Simulation summary

According to HSE06, tetragonal Ge2Se5Sn6Te3 (I4/mmm, No. 139) (remark: doubtful: it includes the strain energy of another functional's geometry) has a mixing energy relative to Sn3GeTe4 and Sn3GeSe4 in the P4/mmm structure of 10.48 meV/atom.